Computed values

Task: estimate the r2SCAN+rVV10 result for the band of the O-H stretch of weakly hydrogen-bonded OH bonded to Si (the lower in wavenumber of 2 such; one mode per cell) at the reacting site before the step O-HfI3* + NH3 → O-HfI2(NH2)* + HI (earlier: HfI4 binds at O-H and loses I as HI) on Q³ α-cristobalite SiO2(101) surface (4.9 SiOH nm⁻²) (simulation cell of 1.6 nm²).
Answer: ⟨d⟩ of the stretching bonds 0.969 angstrom, Cartesian spring constant between the bonded atoms along the internuclear axis 44.8 eV/Å² and hydrogen-to-iodine distance in the hydrogen bond 2.60 angstrom